Computed values

rock-salt barium telluride(110) surface, 10.0-Å-thick slab by HSE06 -> calculated band gap 2.33 eV
AlB2-type yttrium diboride (P6/mmm, no. 191), point defect Sc$_\text{Y}$, 1-in-8 replacement by PBE -> substitution energy -0.52 eV
SnGeTe2 (Cm) by LDA+SOC (remark: doubtful: it includes the strain energy of another functional's geometry) -> formation enthalpy -0.18 eV atom⁻¹
Cr$_{2}$MoB$_{12}$ (Immm, no. 71) by PBE (remark: doubtful: it includes the strain energy of another functional's geometry) -> formation enthalpy -0.24 eV atom⁻¹
InGa$_{5}$N$_{6}$ (Cm, no. 8) by PBE+D3(BJ) (remark: doubtful: it includes the strain energy of another functional's geometry) -> formation enthalpy -0.43 eV atom⁻¹
rock-salt lead telluride(001) surface (Fm$\bar{3}$m, no. 225), 16.1-Å-thick slab by WC -> surface energy γ 0.25 J/m²
Cu3Au-type TiZn$_{3}$(111) surface, 8.9-Å-thick slab by PET-OMat-S (machine-learned potential) -> surface energy γ 1.31 J/m²
AlB2-type titanium diboride(11$\bar{2}$0) surface (P6/mmm, no. 191), 10.6-Å-thick slab by LDA -> calculated band gap 0.00 eV; vs observed: bulk TiB2 (P6/mmm): band gap 0 eV (a metal, no gap)
ordered In$_{0.25}$Ga$_{0.75}$Se (P3m1, no. 156), neutral point defect Ga$_\text{Se}$ (site 3 of 4), 32-site supercell, all Δμ = 0 relative to the elemental phases by optB88-vdW (remark: doubtful: it includes the strain energy of another functional's geometry) -> ΔE$_{f}$ 2.65 eV
ordered Ga$_{0.5}$Al$_{0.5}$N(11$\bar{2}$0) surface (R3m, no. 160), 7.8-Å-thick slab by PBE0@PBE -> ionisation energy 6.93 eV
InAl$_{2}$P$_{2}$As (P3m1, no. 156), point defect Ge$_\text{P}$ (next to 4 Al), 1-in-8 replacement by MACE-MPA-0 (machine-learned potential) -> substitution energy 1.56 eV
Ni2InBi (Pmn21) by r²SCAN -> N(E) within ~0.2 eV of E$_{F}$ 0.554 states/eV per atom
NiTi$_{2}$(111) surface (Fm$\bar{3}$m, no. 225), 13.5-Å-thick slab by PBE -> N(E) within ~0.2 eV of E$_{F}$ 1.752 states/eV per atom
In3PAs2 (P3m1), (11-20) surface, 8.5 Å film by r2SCAN+rVV10 -> ionisation energy 5.26 eV
Ag$_{3}$Li$_{2}$Cd (P$\bar{3}$m1, no. 164) by PBEsol -> crystal density 7.675 g/cc, mean nearest-neighbour (NN) spacing 2.691 Å, unit-cell parameter a 4.504 Å, c-axis lattice parameter 5.541 Å, average bond length from Cd to its 8 closest atoms 2.828 Å, average bond length from Li to its 8 closest atoms 2.744 Å
Au$_{3}$Y$_{3}$SeS$_{5}$ (R3, no. 146) by PET-OMat-S (machine-learned potential) -> formation enthalpy -1.09 eV atom⁻¹